Computed values

Compound & System & Functional & Remark & Result \\
\hline
amorphous In-Ga mixed oxide with a molar In-to-Ga ratio of 1:2 & O vacancy with one H 2.4 Å away (charge 0; as H on metal; the missing O was bonded to 2 In and 1 Ga; the metals nearest to the vacant site are Ga at 1.7 Å, In at 2.0 Å, In at 2.6 Å, In at 3.1 Å and Ga at 3.5 Å) & HSE06 hybrid DFT & not checked against measurements; a learned potential made the glass & energy relative to the mean of the two neighbouring charge states (positive if this form is never stable) 1.09 eV \\
amorphous In-Ga-Zn oxide (In:Ga:Zn = 1:1:2) & O vacancy holding one H (charge 0; as H on metal; the missing O was bonded to 1 In, 1 Ga and 1 Zn; nearest metals In at 2.0 Å, Zn at 2.2 Å, Ga at 2.4 Å, Zn at 3.1 Å and Zn at 3.2 Å) & HSE06 hybrid DFT & not checked against measurements; a learned potential made the glass; it may ionize in a larger cell & energy relative to the mean of the two neighbouring charge states (positive if this form is never stable) 1.02 eV \\
amorphous InGaZnO₄ generated with a cooling rate of 270 K/ps & O vacancy with one H 3.7 Å away (charge 0; as H on metal; the missing O was bonded to 2 In and 1 Ga; the metals nearest to the vacant site are In at 2.0 Å, Zn at 2.2 Å, Zn at 2.6 Å, Zn at 2.7 Å and Ga at 2.9 Å) & HSE06 hybrid DFT & not checked against measurements; a learned potential made the glass; it may ionize in a larger cell & energy relative to the mean of the two neighbouring charge states (positive if this form is never stable) -0.04 eV \\
amorphous Ga-Zn mixed oxide with a molar Ga-to-Zn ratio of 5:1 & O vacancy (charge +1; the missing O was bonded to 3 Ga; nearest metals Ga at 1.5 Å, Ga at 1.7 Å, Ga at 3.0 Å, Ga at 3.2 Å and Ga at 3.6 Å) & HSE06 hybrid DFT & not checked against measurements; a learned potential made the glass & energy relative to the mean of the two neighbouring charge states (positive if this form is never stable) 1.00 eV \\
amorphous Ga-Zn mixed oxide with a molar Ga-to-Zn ratio of 1:5 & O vacancy holding one H (charge 0; as H on metal; the missing O was bonded to 1 Ga and 2 Zn; nearest metals Ga at 1.8 Å, Zn at 1.9 Å, Zn at 1.9 Å, Zn at 3.2 Å and Zn at 3.3 Å) & HSE06 hybrid DFT & not checked against measurements; a learned potential made the glass; it may ionize in a larger cell & energy relative to the mean of the two neighbouring charge states (positive if this form is never stable) 0.52 eV \\
amorphous Ga-Zn mixed oxide with a molar Ga-to-Zn ratio of 1:1 & O vacancy holding one H (charge 0; as H on metal; the missing O was bonded to 2 Ga and 2 Zn; nearest metals Ga at 1.7 Å, Ga at 1.9 Å, Zn at 2.2 Å, Zn at 2.4 Å and Zn at 3.5 Å) & HSE06 hybrid DFT & not checked against measurements; a learned potential made the glass & energy relative to the mean of the two neighbouring charge states (positive if this form is never stable) 0.59 eV \\
amorphous Ga₂O₃ & interstitial H (charge 0; as a hydroxyl; nearest metals Ga at 2.2 Å, Ga at 2.6 Å, Ga at 2.7 Å, Ga at 2.7 Å and Ga at 2.7 Å) & HSE06 hybrid DFT & not checked against measurements; a learned potential made the glass & energy relative to the mean of the two neighbouring charge states (positive if this form is never stable, counting only the hydride at -1) 0.78 eV \\
a-InGaZnO (In:Ga:Zn = 1:2:1) & O vacancy with two H 2.4 and 2.7 Å away (charge +1; as H2; the missing O was bonded to 1 In, 1 Ga and 1 Zn; the metals nearest to the vacant site are Ga at 2.0 Å, Zn at 2.0 Å, In at 2.9 Å, Ga at 3.1 Å and Ga at 3.2 Å) & HSE06 hybrid DFT & not checked against measurements; a learned potential made the glass & energy relative to the mean of the two neighbouring charge states (positive if this form is never stable) 1.45 eV \\